Simulation summary

ordered HfGe0.5Si0.5O4 in I-4, V(Hf)[0] (site 2 of 2), relative to the pure elements, supercell of 24 atoms by DFT-LDA (remark: doubtful: it includes the strain energy of another functional's geometry) -> formation enthalpy 18.67 eV
r-BN, V(N)[0], in the boron-rich limit, using a cell of 32 atoms by SevenNet-0 (machine-learned potential) (remark: doubtful: it includes the strain energy of another functional's geometry) -> formation enthalpy 4.17 eV
ZrTi2N3 (zirconium titanium nitride) in I4/mmm, V(Ti)[0], relative to the pure elements, supercell of 30 atoms by DFT (PBE) -> formation enthalpy 2.49 eV
Zr6AlSiC4 in P-6m2, V(Zr)[0] (site 2 of 3), relative to the pure elements, supercell of 36 atoms by DFT (PBEsol) -> formation enthalpy 5.52 eV
TiTaSi4 (titanium tantalum silicide) in Amm2, V(Si)[0] (site 3 of 4), relative to the pure elements, supercell of 30 atoms by MACE-MPA-0 (machine-learned potential) -> formation enthalpy 1.54 eV
TiRh3 in Pm-3m, neutral Rh-on-Ti antisite, 32-atom cell, Ti-rich by r2SCAN meta-GGA -> formation enthalpy 3.68 eV
ε-GaSe, Li(i)[0], in-plane strain: -0.75% biaxial, plane: (0001), cell size: 32 atoms, μ_Se at the Se-rich limit by optB88-vdW (remark: doubtful: it includes the strain energy of another functional's geometry) -> formation enthalpy -0.40 eV
ordered WSe0.25Te1.75 in Pm, Te(W)[0] (site 2 of 4), relative to the pure elements, supercell of 24 atoms by MACE-MPA-0 (machine-learned potential) (remark: doubtful: it includes the strain energy of another functional's geometry) -> formation enthalpy 2.74 eV
Sr2GaTaO6 (strontium gallium tantalum oxide) in I4/m, V(O)[0] (4-fold site), relative to the pure elements, supercell of 30 atoms by MACE-MPA-0 (machine-learned potential) -> formation enthalpy 5.62 eV
HfSTe, V(Te)[0] in a sheet, biaxial strain ε∥ = +2%, cell size 36 atoms, pure-element references by DFT (PBE) -> formation enthalpy 2.20 eV
Sn2GeSi5 in Cm, neutral Si vacancy (site 3 of 3), 32-atom cell, from the pure elements by PW91 (remark: doubtful: it includes the strain energy of another functional's geometry) -> formation enthalpy 1.78 eV
HfTaN2 (hafnium tantalum nitride) in P-6m2, V(N)[0], relative to the pure elements, supercell of 36 atoms by r2SCAN meta-GGA -> formation enthalpy 3.33 eV
GaNbO4 (gallium niobium oxide) in Pmc21, V(Ga)[0], relative to the pure elements, supercell of 24 atoms by DFT (PBE) (remark: doubtful: it includes the strain energy of another functional's geometry) -> formation enthalpy 5.43 eV
ordered Mg0.5Zn0.5SiO3 in R3, Si(Mg)[0], relative to the pure elements, supercell of 40 atoms by DFT (PBEsol) -> formation enthalpy 5.63 eV
MoVS2Se2 in P-6m2, v(V)[0], relative to the pure elements, supercell of 24 atoms by MACE-MPA-0 (machine-learned potential) (remark: doubtful: it includes the strain energy of another functional's geometry) -> formation enthalpy 3.46 eV
ordered Ta0.5Nb0.5Ru3 in P4/mmm, V(Ru)[0] (next to 4 Nb and 8 Ru), relative to the pure elements, supercell of 32 atoms by MS2 (remark: doubtful: it includes the strain energy of another functional's geometry) -> formation enthalpy 2.62 eV
2H-MoTe2 in P63/mmc, neutral Mo vacancy, under +2% of biaxial strain in the (0001) plane, 24-atom cell, Te-rich by rev-vdW-DF2 -> formation enthalpy 2.26 eV
ordered Ga0.5Al3.5N3P in P1, Al(i)[0], relative to the pure elements, supercell of 32 atoms by vdW-DF-C09 (remark: doubtful: it includes the strain energy of another functional's geometry) -> formation enthalpy 2.81 eV
Ir, V(Ir)[0], relative to the pure elements, supercell of 27 atoms by DFT (PBEsol) -> formation enthalpy 2.42 eV [lab value: Ir (Fm-3m): vacancy formation energy = 1.97 eV]
MnZnAl4Te8 (manganese zinc aluminum telluride) in P1, V(Al)[0] (site 2 of 2), relative to the pure elements, supercell of 28 atoms by PET-OMat-S (machine-learned potential) -> formation enthalpy 2.55 eV
ordered Ta0.2Nb0.8N in P-6m2, Nb(Ta)[0], relative to the pure elements, supercell of 40 atoms by DFT (PBE) (remark: doubtful: it includes the strain energy of another functional's geometry) -> formation enthalpy -0.05 eV
rock-salt TaC in Fm-3m, V(Ta)[0], in the carbon-rich limit, using a cell of 32 atoms by LAK (remark: doubtful: it includes the strain energy of another functional's geometry) -> formation enthalpy 1.96 eV
B4 MgO, V(Mg)[0], in the magnesium-rich limit, using a cell of 36 atoms by DFT (PBEsol) -> formation enthalpy 8.92 eV
ZnTe (zinc telluride), V(Te)[0], in the tellurium-rich limit, using a cell of 32 atoms by PET-OMat-S (machine-learned potential) -> formation enthalpy 2.96 eV